DFT results

Calculations on TaNbZn4Tl2 (space group P4/mmm) (2 + 2 superlattice) with r²SCAN yield a refractive index at a wavelength of 193 nm of 1.448 and a k (193 nm) of 3.169.

Calculations on epsilon carbide (Fe₃C) with GGA-PBEsol yield a refractive index at a wavelength of 193 nm of 1.514.

With r²SCAN, we obtain for Pb₃SnSeSTe₂ (space group Pm) (2 + 2 superlattice) a refractive index at a wavelength of 193 nm of 1.077 and a k (193 nm) of 1.632.

Calculations on ordered In₀.₅Ga₀.₅As₀.₅Sb₀.₅ (space group P222₁) with r²SCAN (remark: doubtful) yield a refractive index at a wavelength of 193 nm of 1.010.